Crystal  Case  Method  Remark  out-of-plane IR intensity per cell [km/mol]
OH-terminated α-cristobalite SiO2(101) with 4.9 single Si-OH groups per nm²  band of the symmetric C-H stretch of CH3 bonded to N (6 modes per cell) at the reacting site after the step Zn-O-H* + Hf(NMe2)4 → Zn-O-Hf(NMe2)3* + HNMe2 (earlier: ZnMe2 binds at O-H and loses Me as CH4, then H2O replaces the grafted group's Me with OH, releasing CH4), supercell cross-section 1.6 nm²  rev-vdW-DF2  not checked against measurements; the product may have lower forms  150
bare (110)-oriented Mo  band of the bend of CH bonded to two C and Co (mixed with the C-C stretch of CH bonded to two C and Co; the 4th highest in wavenumber of 6 such; 2 modes per cell) at the reacting site after the step CoCp(CO)2 → Co(C5H5)(CO)* + CO*, supercell cross-section 1.1 nm²  rev-vdW-DF2  not checked against measurements; the product may have lower forms  0.7